Simulation summary

CCSD(T)//ωB97X-D3(BJ) run on gas-phase bond fission of GaOI yielding GaI + O (remark: not checked against measurements) finished: bond cleavage energy at 0 K = 3.34 eV
RPBE//rev-vdW-DF2 run on reaction Ru(Me-amd)2* → Ru(Me-amd)* + Me-amd* on Ru/Si-terminated CsCl-type RuSi(110), Me-amd: N,N'-dimethylacetamidinate (remark: this method puts whole depositions too far uphill) finished: reaction energy at infinite separation of the adsorbed species = -0.02 eV
RPBE//r2SCAN+rVV10 run on InF3(01-12), reaction InBr3* → In vacancy + InBr3(g) at a top In atom (originally bonded to 6 F), 1.17 nm² surface cell (remark: not checked against measurements; a state may be metastable) finished: energy change on desorption of the etch product = 1.07 eV
transition-state theory on ωB97M(2)//PBE0-D3(BJ) run on gas-phase reaction Ir(EtCp)(chd) + NH3 → Ir(NH2)(chd) + EtCpH, chd: 1,3-cyclohexadiene (remark: not checked against measurements; the saddle lies below the separated products; the barrier from the reactants' complex may be much higher) finished: decadic logarithm of the rate per molecule (s⁻¹) at T = 200 °C with 100 Pa of the co-reactant = -17.6, decadic logarithm of the rate per molecule (s⁻¹) at T = 300 °C with 100 Pa of the co-reactant = -14.2, decadic logarithm of the rate per molecule (s⁻¹) at T = 400 °C with 100 Pa of the co-reactant = -11.7
PBEsol run on perovskite modification of KTaO3, stress-free, space group Pm-3m, pseudocubic axes a ≤ b ≤ c (remark: the same calculation in r2SCAN+rVV10 missed its lab check; the soft mode is very sensitive to the pseudopotentials) finished: soft-mode frequency (E ∥ a) = 74 cm-1, soft phonon frequency for polarization along b = 72 cm-1, soft phonon frequency for polarization along c = 72 cm-1, soft-mode fraction of the ionic dielectric constant along a = 0.97, relative weight of the soft mode in the phonon part of the permittivity (E ∥ b) = 0.97, soft-mode fraction of the ionic dielectric tensor component ε_ion,cc = 0.97
LAK on r2SCAN geometries run on amorphous oxide with a metal composition of In:Ga:Zn = 3:2:1, Zn atom (bonded to 4 O; 3.81 Å from the defect) at an O vacancy holding two H (charge 0; as two H on metals; the missing O was bonded to 2 In and 1 Zn; nearest metals In at 2.0 Å, Zn at 2.3 Å, In at 2.4 Å, Ga at 2.8 Å and Ga at 3.4 Å) (remark: such values missed their lab check; a learned potential made the glass) finished: C_Q(⁶⁷Zn) = 33.9 MHz
ωB97M-V//ωB97X-D3(BJ) run on reactant complex of the gas-phase reaction Hf(CH3O)3Cp + cyclo[OSiH2OSiH2OSiH2] → Hf(OSiH2OSiH2OSiH2(cyclo[CHCHCHCHCH]))(CH3O)3, singlet; second reactant: a molecular model of a siloxane ring of three Si; surface modeled: silica (remark: not checked against measurements) finished: enthalpy change from the free reactants at 298 K = -63.7 kJ/mol
LDA run on Co at a (20-21)[1-210] STGB in hcp Ru, sitting substitutionally on Ru positions, solute excess counted as 1.39 solute atoms per nm² (remark: the functionals differ on the solute's moment) finished: moment on the Co solute atom = 0.00 μ_B
B2GP-PLYP-D3(BJ)//ωB97X-D3(BJ) run on gaseous CH2Br2, name: dibromomethane (remark: not checked against measurements) finished: adiabatic ionisation energy to the rearranged cation = 10.04 eV, adiabatic electron affinity (AEA) with the anion as a loose complex of fragments = 0.88 eV, VDE (fragmented anion, loosely held together) = 3.61 eV
ωB97M-V//ωB97X-D3(BJ) run on gaseous TaO2I, name: iododioxotantalum finished: Ta 5d contribution to the orbital occupied by the extra electron at the optimized anion geometry = 53 %, Ta 6s contribution to the orbital occupied by the extra electron at the optimized anion geometry = 35 %, O 2p contribution to the orbital occupied by the extra electron at the optimized anion geometry = 4 %, fraction of the excess-electron orbital not spanned by the occupied free-atom shells at the anion equilibrium geometry = 6 %, root-mean-square radius of the excess electron's orbital at the optimized anion geometry = 1.7 angstrom
r2SCAN+rVV10 run on Mo_4 on clean AlN(10-10), most favorable lying-down configuration (remark: the flat form isn't level) finished: minimum intra-cluster Mo-Mo bond length = 2.11 angstrom, minimum distance to surface N atoms = 2.07 angstrom, net Bader charge of the cluster = 0.41 e, μ_spin(cluster), Hirshfeld = 1.6 μ_B, energy to detach the cluster from the support with its shape held frozen (positive if bound) = 9.13 eV
r2SCAN+rVV10 with HSE06 band edges run on h-BN (space group P63/mmc), interstitial Mg (remark: a lower state may be missing; the carriers may be the host's own; an unsure finite-size correction; the host's gap may be too narrow) finished: E(+2/+1) - E_VBM = 3.78 eV, E_CBM - E(+2/+1) = 1.73 eV
r2SCAN+rVV10 run on β-Si3N4(0001) (NH2: 6.0 nm⁻², NH: 6.0 nm⁻²), band of the antisymmetric Si-N stretch of NH bonded to two Si (one mode per cell) at the reacting site after the step N-H* + SiMe3Cl → N-SiMe2Cl* + CH4, cell area 1.5 nm² (remark: not checked against measurements; the product may have lower forms) finished: IR intensity per cell with the field normal to the surface = 120 km/mol
HISS run on monoclinic InGaZnO4 (space group P2/m), Os_Ga center, cation-ordered cell, M = 1 μB at charge +2, M = 0 μB at charge +1 (remark: the spin is unsure; from an extrapolated curve; such barriers missed their lab check, and real ones can be far lower) finished: classical hole capture barrier at charge +1 from the configuration coordinate diagram = 0.49 eV
r2SCAN run on orthorhombic MoN (space group Pnma), v_Mo^{×} center (remark: not checked against measurements; the perfect host can distort, which makes this less sure) finished: formation energy relative to bulk Mo = 1.04 eV
r2SCAN run on (Zn, Ti)-codoped w-AlN with Zn on 8.33% and Ti on 8.33% of cation sites, (0001) film, +2% epitaxial strain, one Al40Zn4Ti4N48 SQS supercell (remark: the same calculation in r2SCAN+rVV10 missed its lab check) finished: ion-clamped dielectric constant perpendicular to c = 4.74, ε_∞,∥ = 5.11